Calculated properties

tetragonal double perovskite barium holmium tantalate (gap: HSE06, wavelength: 589, thickness: 500) was studied in r2SCAN with independent particles and HSE06's gap, where absorption reaches 1 per μm, where its photon energy at which the absorption coefficient reaches 1 μm⁻¹ equals 5.23 eV.

Within r2SCAN+U with independent particles and r2SCAN+U's gap, where absorption reaches 1 per μm, cadmium iron oxide spinel ferrite (remark: by direct transitions alone, 0.08 eV above the indirect gap) is found to have a photon energy at which the absorption coefficient reaches 1 μm⁻¹ of 2.48 eV.

Within r2SCAN with independent particles and r2SCANh's gap, where absorption reaches 1 per μm, monoclinic copper germanium sulphide (gap: own, wavelength: 589, thickness: 500) is found to have a photon energy at which the absorption coefficient reaches 1 μm⁻¹ of 1.23 eV.

iron(III) vanadate-II (gap: HSE06, wavelength: 193, thickness: 500) was studied in r2SCAN+U with independent particles and HSE06's gap, where absorption reaches 1 per μm, where its photon energy at which the absorption coefficient reaches 1 μm⁻¹ equals 3.57 eV.

rhombohedral InNi$_{2}$SbO$_{6}$ (R3) (gap: HSE06, wavelength: 589, thickness: 500) was studied in r2SCAN+U with independent particles and HSE06's gap, where absorption reaches 1 per μm (remark: by direct transitions alone, 0.66 eV above the indirect gap), where its photon energy at which the absorption coefficient reaches 1 μm⁻¹ equals 3.60 eV.

Within r2SCAN with independent particles and r2SCANh's gap, where absorption reaches 1 per μm, orthorhombic copper zinc silicon selenide (Pmn2$_{1}$) (gap: own, wavelength: 589, thickness: 500) is found to have a photon energy at which the absorption coefficient reaches 1 μm⁻¹ of 1.86 eV.

ZrSiO4 (I41/amd) (gap: HSE06, wavelength: 589, thickness: 500) was studied in r2SCAN with independent particles and HSE06's gap, where absorption reaches 1 per μm (remark: by direct transitions alone, 0.32 eV above the indirect gap), where its photon energy at which the absorption coefficient reaches 1 μm⁻¹ equals 6.81 eV.

popovite (Cu$_{5}$O$_{10}$As$_{2}$) (gap: own, wavelength: 589, thickness: 30) was studied in r2SCAN+U with independent particles and r2SCAN+U's gap, where absorption reaches 1 per μm, where its photon energy at which the absorption coefficient reaches 1 μm⁻¹ equals 2.10 eV.

calcite-type ferric borate (R$\bar{3}$c) (gap: own, wavelength: 1150, thickness: 200) was studied in r2SCAN+U with independent particles and r2SCAN+U's gap, where absorption reaches 1 per μm, where its photon energy at which the absorption coefficient reaches 1 μm⁻¹ equals 2.71 eV.

orthorhombic Ba$_{3}$BP$_{3}$O$_{12}$ (Ibca) (gap: HSE06, wavelength: 589, thickness: 500) was studied in r2SCAN with independent particles and HSE06's gap, where absorption reaches 1 per μm (remark: 0.71 eV above the gap), where its photon energy at which the absorption coefficient reaches 1 μm⁻¹ equals 7.58 eV.

Within r2SCAN+U with independent particles and r2SCAN+U's gap, where absorption reaches 1 per μm, quadruple perovskite Cr$_{4}$Cu$_{3}$LaO$_{12}$ (remark: by direct transitions alone, 0.15 eV above the indirect gap) is found to have a photon energy at which the absorption coefficient reaches 1 μm⁻¹ of 0.71 eV.

Na2Ti6O13 (C2/m) (gap: HSE06, wavelength: 589, thickness: 500) was studied in r2SCAN with independent particles and HSE06's gap, where absorption reaches 1 per μm, where its photon energy at which the absorption coefficient reaches 1 μm⁻¹ equals 4.70 eV.

Within r2SCAN+U with independent particles and r2SCAN+U's gap, where absorption reaches 1 per μm, spinel Mn ferrite (Fd$\bar{3}$m) (remark: 0.62 eV above the gap) is found to have a photon energy at which the absorption coefficient reaches 1 μm⁻¹ of 1.65 eV.

Within an independent-particle absorption spectrum (r2SCAN+rVV10, shifted to G0W0's gap), rhombohedral InZnAsSe (R3m) is found to have a photon energy at which the absorption coefficient reaches 1 μm⁻¹ of 1.21 eV, an independent-particle birefringence Δn in the long-wavelength limit of 0.051, a difference in optical absorption threshold between polarizations of 0.39 eV, a zero-frequency IPA refractive index n(0) of 2.87, an ε$_{∞}$ (IPA) of 8.21 and a computed absorption onset relative to the band gap of 0.05 eV.

orthorhombic strontium diazide (Fddd) was studied in r2SCAN with independent particles and HSE06's gap, where absorption reaches 1 per μm (remark: 0.38 eV above the gap), where its photon energy at which the absorption coefficient reaches 1 μm⁻¹ equals 5.34 eV.

orthorhombic Hg$_{2}$ZnS$_{3}$ (mercury zinc sulfide) (Cmc2$_{1}$) (gap: HSE06, wavelength: 589, thickness: 500) was studied in r2SCAN with independent particles and HSE06's gap, where absorption reaches 1 per μm, where its photon energy at which the absorption coefficient reaches 1 μm⁻¹ equals 1.39 eV.

monoclinic AgZnGaTe$_{3}$ (silver zinc gallium telluride) (Cm) was studied in r2SCAN with independent particles and HSE06's gap, where absorption reaches 1 per μm, where its photon energy at which the absorption coefficient reaches 1 μm⁻¹ equals 1.28 eV.

Within r2SCAN with independent particles and HSE06's gap, where absorption reaches 1 per μm, Bi2TiO5 (Cmc21) (gap: HSE06, wavelength: 589, thickness: 500) (remark: by direct transitions alone, 0.13 eV above the indirect gap) is found to have a photon energy at which the absorption coefficient reaches 1 μm⁻¹ of 4.01 eV.

BaGa2SiS6 (P1) was studied in r2SCAN with independent particles and HSE06's gap, where absorption reaches 1 per μm (remark: by direct transitions alone, 0.47 eV above the indirect gap), where its photon energy at which the absorption coefficient reaches 1 μm⁻¹ equals 4.31 eV.

Within r2SCAN with independent particles and HSE06's gap, where absorption reaches 1 per μm, Cu2BeSiTe4 (I-42m) (remark: by direct transitions alone, 0.35 eV above the indirect gap) is found to have a photon energy at which the absorption coefficient reaches 1 μm⁻¹ of 1.26 eV.

Within r2SCAN with independent particles and HSE06's gap, where absorption reaches 1 per μm, monoclinic CuNbO$_{3}$ (copper niobium oxide) (C2/m) (remark: by direct transitions alone, 0.03 eV above the indirect gap) is found to have a photon energy at which the absorption coefficient reaches 1 μm⁻¹ of 2.27 eV.

Within r2SCAN with independent particles and HSE06's gap, where absorption reaches 1 per μm, triclinic TaTe$_{4}$I (P$\bar{1}$) is found to have a photon energy at which the absorption coefficient reaches 1 μm⁻¹ of 0.82 eV.

monoclinic AsIO$_{5}$ (Cc) (gap: HSE06, wavelength: 589, thickness: 500) was studied in r2SCAN with independent particles and HSE06's gap, where absorption reaches 1 per μm, where its photon energy at which the absorption coefficient reaches 1 μm⁻¹ equals 3.96 eV.

tetragonal Pb$_{3}$SnTe$_{4}$ (lead tin telluride) (P4/mmm) (gap: own, wavelength: 589, thickness: 500) was studied in r2SCAN with independent particles and r2SCANh's gap, where absorption reaches 1 per μm, where its photon energy at which the absorption coefficient reaches 1 μm⁻¹ equals 1.11 eV.

Within an independent-particle absorption spectrum (r2SCAN, shifted to HSE06's gap), monoclinic HgZn$_{2}$Se$_{3}$ (mercury zinc selenide) (Cc) is found to have a photon energy at which the absorption coefficient reaches 1 μm⁻¹ of 1.47 eV, an independent-particle birefringence Δn in the long-wavelength limit of 0.040, a difference in optical absorption threshold between polarizations of 0.03 eV, a zero-frequency IPA refractive index n(0) of 2.68, an ε$_{∞}$ (IPA) of 7.19 and a photovoltaic efficiency limit for an absorber thickness of 50 nm of 13.1 %.

Within an independent-particle absorption spectrum (r2SCAN+rVV10, shifted to G0W0's gap), trigonal BaMg$_{2}$Sb$_{2}$ (barium magnesium antimonide) (P$\bar{3}$m1) (remark: by direct transitions alone, 0.79 eV above the indirect gap) is found to have a photon energy at which the absorption coefficient reaches 1 μm⁻¹ of 2.51 eV.

trigonal Mg$_{3}$SeS$_{2}$ (P$\bar{3}$m1) was studied in an independent-particle absorption spectrum (r2SCAN+rVV10, shifted to G0W0's gap) (remark: by direct transitions alone, 0.89 eV above the indirect gap), where its photon energy at which the absorption coefficient reaches 1 μm⁻¹ equals 4.84 eV.

Within r2SCAN with independent particles and HSE06's gap, where absorption reaches 1 per μm, orthorhombic calcium diazide (Fddd) (remark: 0.57 eV above the gap) is found to have a photon energy at which the absorption coefficient reaches 1 μm⁻¹ of 5.35 eV.

monoclinic SrYScTe$_{4}$ (strontium yttrium scandium telluride) (P2/m) was studied in r2SCAN with independent particles and HSE06's gap, where absorption reaches 1 per μm (remark: 0.91 eV above the gap), where its photon energy at which the absorption coefficient reaches 1 μm⁻¹ equals 1.99 eV.

Within r2SCAN with independent particles and HSE06's gap, where absorption reaches 1 per μm, ScP3O9 (Cc) is found to have a photon energy at which the absorption coefficient reaches 1 μm⁻¹ of 7.44 eV.

α-copper iodate was studied in r2SCAN+U with independent particles and r2SCAN+U's gap, where absorption reaches 1 per μm, where its photon energy at which the absorption coefficient reaches 1 μm⁻¹ equals 2.31 eV.

Within r2SCAN with independent particles and HSE06's gap, where absorption reaches 1 per μm, 3R-CuLaO$_{2}$ (remark: by direct transitions alone, 0.12 eV above the indirect gap) is found to have a photon energy at which the absorption coefficient reaches 1 μm⁻¹ of 4.00 eV.